According to LDA, Al3SbAs2 (space group P-3m1) (P-3m1 order with 17% unlike pairs) has a DOS near E$_F$ (about ±0.4 eV) of 0.334 states/eV per atom.